Simulation summary

Q: What does PBEsol on r2SCAN+rVV10 geometries give for Cu(100) (clean surface)?
A: The WF is 4.68 eV.